{"formula": "Ir(acac)(CO)2 adsorbed on Ir(211) precovered with 6.6 CH3 per nm²", "case": "1.82 nm² cell, acac: acetylacetonate", "xc": "r2SCAN+rVV10//rev-vdW-DF2", "remark": "the same calculation in rev-vdW-DF2 missed its lab check on clean surfaces", "adsorption energy (negative if bound) [eV]": -2.19, "change in adsorption energy from the clean surface (positive if weaker) [eV]": 2.91}
{"formula": "CH3NCH2(ads) on Mo3Si(110) with Si termination and a precoverage of 14.8 Si/nm²", "case": "1.35 nm² surface supercell", "xc": "RPBE//rev-vdW-DF2", "remark": "the same calculation in rev-vdW-DF2 missed its lab check on clean surfaces; the surface itself rearranges; the layer has a lower arrangement that the search missed", "adsorption energy (negative if bound) [eV]": -0.95, "change in adsorption energy from the clean surface (positive if weaker) [eV]": -0.27}
{"formula": "AlH3(N(CH3)3) adsorbed on Al/Ni-terminated NiAl(110) precovered with 2.4 dmap per nm²", "case": "1.64 nm² cell, dmap: 1-dimethylamino-2-propoxide", "xc": "RPBE//rev-vdW-DF2", "remark": "the same calculation in rev-vdW-DF2 missed its lab check on clean surfaces; the layer has a lower arrangement that the search missed", "adsorption energy (negative if bound) [eV]": -0.99}
{"formula": "MoH2(EtCp)2 adsorbed on Mo(110) precovered with 9.1 CO per nm²", "case": "1.75 nm² surface supercell", "xc": "rev-vdW-DF2", "remark": "this method missed its lab check on clean surfaces; an adsorbate's ring lies on the surface, and has nearly left its metal; an adsorbed state may be short-lived", "adsorption energy (negative if bound) [eV]": -3.19}
{"formula": "AlCl3 adsorbed on Al-terminated θ-CuAl2(001) precovered with 1.1 iPr-amd per nm²", "case": "1.83 nm² cell, iPr-amd: N,N'-diisopropylacetamidinate", "xc": "rev-vdW-DF2", "remark": "this method missed its lab check on clean surfaces", "adsorption energy (negative if bound) [eV]": -2.02}
{"formula": "HCOOH adsorbed on Rh(111) precovered with 1.3 acac per nm²", "case": "1.57 nm² cell, acac: acetylacetonate", "xc": "RPBE//rev-vdW-DF2", "remark": "the same calculation in rev-vdW-DF2 missed its lab check on clean surfaces", "adsorption energy (negative if bound) [eV]": 0.05}
{"formula": "CH3OH on F/Ru(0001) at an F precoverage of 11.8 atoms/nm²", "case": "1.02 nm² surface supercell", "xc": "RPBE//rev-vdW-DF2", "remark": "the same calculation in rev-vdW-DF2 missed its lab check on clean surfaces", "adsorption energy (negative if bound) [eV]": -0.54, "change in adsorption energy from the clean surface (positive if weaker) [eV]": -0.42}
{"formula": "H2 adsorbate on the CoAl(110) slab with mixed Al–Co termination and a pre-existing adlayer of 7.7 CH3 units per nm²", "case": "0.91 nm² surface supercell", "xc": "RPBE//rev-vdW-DF2", "remark": "the same calculation in rev-vdW-DF2 missed its lab check on clean surfaces; it may split as it lands", "adsorption energy (negative if bound) [eV]": 0.02}
{"formula": "atomic I adsorbed on Al-terminated Al3Ta(110) precovered with 9.3 C per nm²", "case": "1.4 nm² cell", "xc": "rev-vdW-DF2", "remark": "this method missed its lab check on clean surfaces; the surface itself rearranges; the layer has a lower arrangement that the search missed; the search may have missed a lower arrangement of the layer; may include a further rebuilding of the surface", "adsorption energy (negative if bound) [eV]": -3.66}
{"formula": "SiH2I2(ads) on TaSi2(10-12) with Si termination and a precoverage of 11.8 Si/nm²", "case": "1.53 nm² surface supercell", "xc": "optB88-vdW//rev-vdW-DF2", "remark": "the same calculation in rev-vdW-DF2 missed its lab check on clean surfaces", "adsorption energy (negative if bound) [eV]": -0.82}
{"formula": "W(NtBu)2(NMe2)2 adsorbed on hydroxylated bixbyite In2O3(111), with 3.4 bridging OH per nm²", "case": "coverage 0.56 per nm², intact", "xc": "HSE06-D3//r2SCAN+rVV10", "remark": "not checked against measurements; a bond of the surface opens", "adsorption energy (negative if bound) [eV]": -2.03}
{"formula": "SiMe4 adsorbed on fluorinated bixbyite Y2O3(111), with 3.1 bridging F per nm²", "case": "not dissociated, surface concentration 0.52E14 cm-2", "xc": "ωB97M-V//r2SCAN+rVV10", "remark": "not checked against measurements", "adsorption energy (negative if bound) [eV]": -0.71}
{"formula": "Sn(NMe2)4 adsorbed on GaN(0001), with OH on three in four of the top Ga atoms and H2O on the rest", "case": "not dissociated, surface concentration 0.95E14 cm-2", "xc": "ωB97M-V//r2SCAN+rVV10", "remark": "not checked against measurements; the slab has an unscreened polarization field; the surface is metastable, as it has a lower form", "adsorption energy (negative if bound) [eV]": -1.01}
{"formula": "adsorbed CO on bare Au(111)", "case": "not dissociated, surface concentration 0.86E14 cm-2", "xc": "rev-vdW-DF2", "remark": "the same calculation in r2SCAN+rVV10 missed its lab check; the real surface's reconstruction is left out", "adsorption energy (negative if bound) [eV]": -0.43}
{"formula": "I(ads) on RuAl(100) (Al termination, O precoverage 13.0 nm⁻²)", "case": "1.07 nm² surface supercell", "xc": "RPBE//rev-vdW-DF2", "remark": "the same calculation in rev-vdW-DF2 missed its lab check on clean surfaces; the surface itself rearranges; the layer rearranges into a lower form than its reference; the layer has a lower arrangement that the search missed; may include a further rebuilding of the surface", "adsorption energy (negative if bound) [eV]": -1.80}
{"formula": "adsorbed CH3NH2 on Al-terminated Ni2Al3(10-11)", "xc": "optB88-vdW//rev-vdW-DF2", "remark": "the same calculation in rev-vdW-DF2 missed its lab check", "adsorption energy (negative if bound) [eV]": -1.32, "formation energy (against CH4(g), NH3(g) and H2(g)) [eV]": -0.29}
{"formula": "adsorbed SiH2I2 on the Si-terminated tetragonal-phase WSi2(112) slab with a preadsorbed CH3 coverage of 4.8 nm⁻²", "case": "1.24 nm² surface supercell", "xc": "r2SCAN+rVV10//rev-vdW-DF2", "remark": "the same calculation in rev-vdW-DF2 missed its lab check on clean surfaces", "adsorption energy (negative if bound) [eV]": -0.36, "change in adsorption energy from the clean surface (positive if weaker) [eV]": 0.30}
{"formula": "SiHMe3 adsorbed on hydroxylated wurtzite ZnO(0001), with 5.6 bridging OH per nm²", "case": "not dissociated, surface concentration 0.92E14 cm-2", "xc": "r2SCAN+rVV10", "remark": "not checked against measurements; the slab has an unscreened polarization field; at best metastable, as a reacted form is lower in r2SCAN+rVV10", "adsorption energy (negative if bound) [eV]": -0.57}
{"formula": "CoCp2 adsorbed on bare Al(111)", "case": "not dissociated, surface concentration 0.91E14 cm-2", "xc": "r2SCAN+rVV10", "remark": "this method missed its lab check", "adsorption energy (negative if bound) [eV]": -0.72}
{"formula": "Ti(C6H6)2 adsorbed on Si-terminated C54-TiSi2(111) precovered with 13.2 H per nm²", "case": "1.82 nm² cell", "xc": "RPBE//rev-vdW-DF2", "remark": "the same calculation in rev-vdW-DF2 missed its lab check on clean surfaces; the surface itself rearranges; the layer rearranges into a lower form than its reference; the layer has a lower arrangement that the search missed; the search may have missed a lower arrangement of the layer; may include a further rebuilding of the surface", "adsorption energy (negative if bound) [eV]": 0.30}
{"formula": "SiMe4 adsorbed on amorphous HfO2 with 6.7 F per nm²", "case": "coverage 0.84 per nm², intact", "xc": "r2SCAN+rVV10", "remark": "not checked against measurements; one small patch, and a learned potential made the glass; the surface is metastable, as it has a lower form", "adsorption energy (negative if bound) [eV]": -0.67}
{"formula": "HBr adsorbed on InP(100)-(2×2), ending in P dimers with one H each", "case": "coverage 0.72 per nm², intact", "xc": "ωB97M-V//r2SCAN+rVV10", "remark": "not checked against measurements; at best metastable, as a reacted form is lower in r2SCAN+rVV10", "adsorption energy (negative if bound) [eV]": -0.33}
{"formula": "CH4 on a fluorinated rutile GeO2(110) slab with 5.6 terminal and 5.6 bridging F per square nanometre", "case": "not dissociated, surface concentration 0.93E14 cm-2", "xc": "RPBE-D3//r2SCAN+rVV10", "remark": "not checked against measurements; depends on the slab's thickness", "adsorption energy (negative if bound) [eV]": -0.15}
{"formula": "cyclo[CH(SiCl3)CHCHCHCH] adsorbed on a Mo/Si-terminated tetragonal MoSi2(110) slab", "xc": "r2SCAN+rVV10//rev-vdW-DF2", "remark": "the same calculation in rev-vdW-DF2 missed its lab check; some starts fell apart, so it may be short-lived", "adsorption energy (negative if bound) [eV]": -1.93, "formation energy (against HCl(g), SiH4(g), CH4(g) and H2(g)) [eV]": 2.15}
{"formula": "Ta[N(CH3)2]5 on the clean Ta(110) surface", "case": "not dissociated, surface concentration 0.81E14 cm-2", "xc": "r2SCAN+rVV10", "remark": "this method missed its lab check; partly dissociated, with a bond stretched by over 18%; at best metastable, as a reacted form is lower in r2SCAN+rVV10", "adsorption energy (negative if bound) [eV]": -2.19}
{"formula": "(CH3)2Si[N(CH3)2]2 adsorbed on clean Cu(100)", "case": "not dissociated, surface concentration 0.99E14 cm-2", "xc": "vdW-DF2", "remark": "the same calculation in r2SCAN+rVV10 missed its lab check", "adsorption energy (negative if bound) [eV]": -0.63}
{"formula": "acetic acid adsorbed on Pt(111), with a quarter layer of O in fcc hollows (2×2)", "case": "not dissociated, surface concentration 0.94E14 cm-2", "xc": "rev-vdW-DF2", "remark": "not checked against measurements; at best metastable, as a reacted form is lower in r2SCAN+rVV10", "adsorption energy (negative if bound) [eV]": -0.71}
{"formula": "SiMe3(NMe2) adsorbed on hydroxylated tetragonal SrTiO3(001), SrO-ended, with 3.3 OH that bridge two Sr and 3.3 lattice OH per nm²", "case": "not dissociated, surface concentration 0.83E14 cm-2", "xc": "RPBE-D3//r2SCAN+rVV10", "remark": "not checked against measurements; the real surface's reconstruction is left out; the surface is metastable, as it has a lower form; a bond of the surface opens", "adsorption energy (negative if bound) [eV]": -0.92}
{"formula": "WCl5/hexagonal La2O3(0001) (clean)", "case": "not dissociated, surface concentration 0.83E14 cm-2", "xc": "rev-vdW-DF2//r2SCAN+rVV10", "remark": "not checked against measurements", "adsorption energy (negative if bound) [eV]": -3.20}
{"formula": "NiCl2 adsorbed on Ni/Si-terminated NiSi(111) precovered with 5.2 I per nm²", "case": "1.16 nm² cell", "xc": "RPBE//rev-vdW-DF2", "remark": "the same calculation in rev-vdW-DF2 missed its lab check on clean surfaces; the layer rearranges into a higher form than its reference, and a lower one may exist; it may split as it lands", "adsorption energy (negative if bound) [eV]": -1.17, "change in adsorption energy from the clean surface (positive if weaker) [eV]": 1.78}
{"formula": "Al(CH3CH(CH2)CH3)3 adsorbed on Al/Sc-terminated Al3Sc(111) precovered with 2.0 acac per nm²", "case": "2.03 nm² cell, acac: acetylacetonate", "xc": "rev-vdW-DF2", "remark": "this method missed its lab check on clean surfaces", "adsorption energy (negative if bound) [eV]": -0.95}
{"formula": "trifluoroacetylacetone (enol) adsorbed on Si(111), with one H on each top Si atom", "case": "not dissociated, surface concentration 0.87E14 cm-2", "xc": "RPBE-D3//r2SCAN+rVV10", "remark": "not checked against measurements; at best metastable, as a reacted form is lower in r2SCAN+rVV10", "adsorption energy (negative if bound) [eV]": -0.34}